compound & system & functional & internuclear separation R(Bi–Si) [angstrom] \\
\hline
gaseous Bi(SiH3)⁻ & doublet, anion of: (silyl)bismuth & ωB97X-D3(BJ) & 2.568 \\